First-principles data

Formula	Symmetry	System	Theory	Remark	Result
monoclinic zirconia	P21/c, no. 14	vacancy–Al complex (V_{O}–Al_{Zr}), charge +2, spin 1/2, on the O site with 3 Zr at a mean 2.09 Å, about C1 symmetry, nucleus: Zr with 6 O at 2.02 to 2.22 Å, 2.15 Å from the atom with the most spin	HSE	-	⁹¹Zr nuclear quadrupole coupling constant (NQCC) -68.0 MHz; nuclear quadrupole coupling asymmetry η 0.32; site spin magnetisation (Voronoi-cell integration) -0.015 electrons; s-orbital spin population in the atom's PAW sphere -0.003 electrons; p-orbital spin population in the atom's PAW sphere -0.001 electrons; N_d↑ − N_d↓ in the atom's PAW sphere -0.011 electrons
ordered Hf0.5Zr0.5O2	Pc, no. 7	Ta–Al complex (Ta_{Hf}–Al_{Hf}), polar orthorhombic phase, Hf and Zr in alternate (001) planes, charge -1, spin 1/2, about C1 symmetry, nucleus: Zr with 7 O at 2.02 to 2.31 Å, 3.43 Å from the atom with the most spin	HSE	not checked against measurements	⁹¹Zr nuclear quadrupole coupling constant (NQCC) -26.2 MHz; nuclear quadrupole coupling asymmetry η 0.62
zircon-type ZrSiO4	-	H–Al complex (H_{i}–Al_{Si}), charge -1, spin 1/2, about C1 symmetry, nucleus: Zr with 8 O at 2.17 to 2.34 Å and 1 H at 2.49 Å, with the most spin	PBEsol on HSE06 geometries	not checked against measurements; this charge is never the stable one	⁹¹Zr nuclear quadrupole coupling constant (NQCC) -42.8 MHz
monoclinic HfO2	P21/c	C on O's site next to Zr on Hf's site, charge +1, spin 1/2, on the O site with 3 Hf at a mean 2.08 Å, about C1 symmetry, nucleus: Zr with 6 O at 2.08 to 2.22 Å and 1 C at 2.14 Å, part of the defect, 2.14 Å from the atom with the most spin	r²SCAN on HSE06 geometries	-	⁹¹Zr nuclear quadrupole coupling constant (NQCC) 54.9 MHz; site spin magnetisation (Voronoi-cell integration) 0.024 electrons